Calculated properties

| Formula | Symmetry | Case | Method | Remark | Result |
|---|---|---|---|---|---|
| amorphous SiO_x network with stoichiometry x = 1.75 (represented by Si40O70) | - | reaction Si-O + H2 → Si-H + H-O of one molecule with one Si-O bond, at one 1.61 Å bond picked as typical, with the attacked Si bonded to 4 O, and the leaving O to 2 Si at an angle of 123° to the bond | r²SCAN+rVV10 | the glass is a bond-switching model; the highest of 2 saddles | zero-point correction to the transition-state energy (relative to the free gas and the empty glass) 0.13 eV |
| isolated slab with 8 metal-atom layers built from bulk P42/nmc Hf0.5Zr0.5O2 in the (100) orientation | - | indexed on a 3.6 × 3.6 × 5.2 Å cell, Hf and Zr in alternate planes, with 3 HF taken up on each face per 37 Å² cell | one-shot HSE06 on r²SCAN+rVV10 orbitals and geometries | not checked against measurements | energy of the crystal that it was cut from relative to the bulk monoclinic (P21/c) phase 125.5 meV per cation |
| O-deficient, Ca-doped monoclinic Hf0.75Zr0.25O2 (P21/c), 3.12% of cation sites holding Ca and 1.56% of O sites empty for charge neutrality | - | stress-free, one quasi-random Hf23Zr8CaO63 cell | r²SCAN | not checked against measurements | shortest edge of the pseudocubic cell 5.136 Å; middle edge of the pseudocubic cell 5.196 Å; longest edge of the pseudocubic cell 5.313 Å |
| wet-etch step in which H3PO4 in water breaks the In-N bond of the InN cluster model In(OH)2(H2O)-NHIn(OH)2(H2O) | - | 3 further explicit waters, etchant at 1 mol/L, a path on which the metal first binds the new group | B3LYP-D4/C-PCM | this method missed its lab check; the metal has fewer neighbors than in many solids, so may react far more easily than its film; the metal may hold too few waters; ωB97M-V's barriers on metals are below measured ones; forms with a further bridge, which can be much lower, were left out | Gibbs energy rise at 25 °C (between the two points that set ωB97M-V's barrier) 74.8 kJ/mol |
| monolayer of MoS2 with S replaced by O at 2.9 per nm² | - | recoil ejection of Mo from the surface, kick along the outward normal to the Mo atom, which has 4 Mo-S and 2 Mo-O bonds to the surface and lies 1.66 Å below the highest atom, 1.40 nm² cell at 0 K | HSE06 on r²SCAN geometries | not checked against measurements | frozen-atom removal energy (to take neutral Mo far away with every atom frozen) 14.10 eV |
| a Si vacancy near the interface of Si3N4 on Si(001) | - | 3.8 Å into the Si from interface 1, at a site bonded to 4 Si | HISS | one site in one model; the defect moves or rebonds away from this site; includes a wider rearrangement of the stack; the carrier is trapped on other atoms nearby; its rebonding leaves an atom further out short of a bond; not converged with the cell's size; the same calculation in HSE06 missed its lab check | transition level above valence band of Si (0/-1) 1.03 eV |
| clean AlN(10-10) surface | - | O atom (in C12H10Co2O6; bonded to C, and to Al of the surface; O-C 1.19 Å, O-surface Al 2.02 Å) of reacted dicobalt hexacarbonyl tert-butylacetylene (rearranged), coverage 0.59 per nm² | r²SCAN ΔSCF on r²SCAN+rVV10 geometries | not checked against measurements; other products may be lower; less sure, as electrons probably drifted into a level that the hole pulls down | core-level O 1s binding-energy shift (relative to O bonded to C in gaseous CCTBA) -0.79 eV; final-state (screening) part of the O 1s shift (relative to O bonded to C in gaseous CCTBA) -1.37 eV |
| fluorinated wurtzite ZnO(10-10) with 11.9 F per nm² | - | Si atom (in ClH2Si; bonded to 2 H and Cl, and to F of the surface) of reacted SiH2Cl2 (split into ClFH2Si (with F from the slab, with no bond to the surface) and Cl (on Zn)), coverage 0.75 per nm² | r²SCAN ΔSCF on r²SCAN+rVV10 geometries | not checked against measurements; the surface is metastable, as it has a lower form; other products may be lower | core-level Si 2p3/2 binding-energy shift (relative to Si bonded to 2 H and 2 Cl in gaseous SiH2Cl2) 0.06 eV; initial-state part of the Si 2p3/2 shift (relative to Si bonded to 2 H and 2 Cl in gaseous SiH2Cl2) 0.71 eV; final-state (screening) part of the Si 2p3/2 shift (relative to Si bonded to 2 H and 2 Cl in gaseous SiH2Cl2) -0.65 eV |
| rhombohedral ZnInGaO4 | R3m | titanium on the indium site, ordered model, charge +1, no free-carrier scattering, 1e20 defects/cm³ | r²SCAN + T-matrix and Boltzmann transport | this method missed its lab check on dopants that give free carriers; the defect's scattering is probably a little low; the real, disordered material conducts heat much less well | mean phonon-defect scattering rate from the force-constant change alone (1.5 THz) 0.59 ns⁻¹ |
| amorphous-phase Ga2O3 | - | Ga atom (bonded to 4 O; 3.48 Å from the defect) at an O vacancy (charge 0; the missing O was bonded to 3 Ga; nearest metals Ga at 1.6 Å, Ga at 1.7 Å, Ga at 1.8 Å, Ga at 3.2 Å and Ga at 3.4 Å) | HSE06 on r²SCAN geometries | such values missed their lab check; a learned potential made the glass | quadrupole coupling C_Q of ⁷¹Ga -14.4 MHz |
| initially clean Nb(110) after adsorption of 3.3 O atoms per nm² | - | reaction H2O(g) → O(surface) + H2(g), 0.92 nm² cell | RPBE//r²SCAN+rVV10 | r2SCAN+rVV10 missed its lab check | mean reaction energy (from zero up to this coverage) -2.16 eV |
| otherwise H-saturated Si(111) surface | - | band of the antisymmetric deformation of BH3 bonded to Si (the lower in wavenumber of 2 such; one mode per cell) at the reacting site after the step B2H6(g) → BH3* + BH3(g) (at two neighbouring top atoms (bare Si and bare Si)), 1.2 nm² cell | rev-vdW-DF2 | not checked against measurements; the product may have lower forms | infrared intensity (per cell, field normal to the surface) 4.0 km/mol |